Simulation summary

- Pb4O2TeSe (#38): r²SCAN median energy of the optical transitions 3.076 eV